{"formula": "MgScTi4Co6", "sg": "I4/mmm", "case": "at 5 GPa", "xc": "MS0", "density of states within about 0.4 eV of the Fermi level [states/eV per atom]": 0.382, "spin polarisation near the Fermi level [%]": 57.77, "largest spin moment on one atom [μB]": 1.146}